When the step in which adsorbed CHC and adsorbed O react to give adsorbed C2 and adsorbed OH on Ru(101̄1) is calculated with harmonic transition-state theory on r2SCAN+rVV10//rev-vdW-DF2 (remark: the same calculation in rev-vdW-DF2 missed its lab check on barriers), the log10 of the site-normalized forward rate constant in s⁻¹ at unit coverages, 200 °C is -3.7, the log10 of the site-normalized forward rate constant in s⁻¹ at unit coverages, 300 °C is -0.8, the log10 of the site-normalized forward rate constant in s⁻¹ at unit coverages, 400 °C is 1.3 and the log10 of the backward rate constant in site⁻¹ s⁻¹ at 300 °C and unit coverages is 6.9.

When the surface reaction cyclo[CH₂CH₂CH₂CH₂CH](ads) → cyclo[CH₂CH₂CH₂CHCH](ads) + H(ads) on Mo(111) is calculated with harmonic transition-state theory on r2SCAN+rVV10//rev-vdW-DF2 (remark: the same calculation in rev-vdW-DF2 missed its lab check on barriers), the log10 of the forward rate coefficient in s⁻¹ at 200 °C is 10.9, the log10 of the forward rate coefficient in s⁻¹ at 300 °C is 11.3, the log10 of the forward rate coefficient in s⁻¹ at 400 °C is 11.6 and the log10 of the backward rate constant in site⁻¹ s⁻¹ at 300 °C and unit coverages is 4.7.

We ran harmonic transition-state theory on optB88-vdW//rev-vdW-DF2 on the CH₃NH* → CH₃* + NH* step on the Al-terminated (110) facet of γ-TiAl (remark: the same calculation in rev-vdW-DF2 missed its lab check on barriers) and found that its log10 of the forward rate coefficient in s⁻¹ at 200 °C is -3.2, its log10 of the forward rate coefficient in s⁻¹ at 300 °C is -0.3, its log10 of the forward rate coefficient in s⁻¹ at 400 °C is 1.9 and its log10 of the backward rate constant in site⁻¹ s⁻¹ at 300 °C and unit coverages is -7.0.

We ran harmonic transition-state theory on RPBE//rev-vdW-DF2 on CH₃CHCH₂* → CH₂CHCH₂* + H* on Rh(111) already carrying 4.0 × 10¹⁴ CH₃C/cm² (1.01 nm² cell) (remark: the reactant is unbound in this method, so this means little) and found that its log10 of the forward rate coefficient in s⁻¹ at 200 °C is 8.8, its log10 of the forward rate coefficient in s⁻¹ at 300 °C is 9.4 and its log10 of the forward rate coefficient in s⁻¹ at 400 °C is 9.9.